Simulation summary

tetragonal yttrium rhenium silicide (YRe<sub>4</sub>Si<sub>2</sub>) (P4<sub>2</sub>/mnm), r2SCAN-optimized geometry / DFT (r2SCAN) / ρ₀λ product along a (constant mean free path approximation): 21.3 ×10⁻¹⁶ Ω m² / ρλ along the c axis at constant λ: 10.4 ×10⁻¹⁶ Ω m² / resistivity × mean free path (constant MFP, based on direction-averaged conductivity): 15.8 ×10⁻¹⁶ Ω m²
interstitial hydrogen in amorphous indium gallium zinc oxide (In:Ga:Zn = 2:1:3), Fermi level at the conduction band edge, relative to ½H<sub>2</sub> / DFT (r2SCAN) (remark: a learned potential made the glass; not checked against measurements) / standard deviation over samples of the lowest formation energy among all sites, charge +1: 0.16 eV / between-sample standard deviation of the formation energy at the energetically most favorable site for charge -1, with the -1 state restricted to the hydride: 0.13 eV
amorphous In-Zn mixed oxide with a molar In-to-Zn ratio of 1:3, O atom (bonded to 3 Zn; 3.33 Å from the defect) at an O vacancy (charge +2; the missing O was bonded to 4 Zn; nearest metals Zn at 2.4 Å, Zn at 2.5 Å, Zn at 2.5 Å, Zn at 2.6 Å and Zn at 2.8 Å) / LAK on r2SCAN geometries (remark: such values missed their lab check; a learned potential made the glass) / ¹⁷O quadrupolar coupling constant C_Q: 4.24 MHz
one Hf atom on defect-free freestanding single-layer 1T-PtS<sub>2</sub> / HSE06+rVV10 on r2SCAN+rVV10 geometries (remark: the same calculation in r2SCAN+rVV10 missed its lab check) / −ΔE<sub>ads</sub> at the most stable site, relative to the free atom: 8.36 eV / penetration transition-state energy vs. free atom: -5.36 eV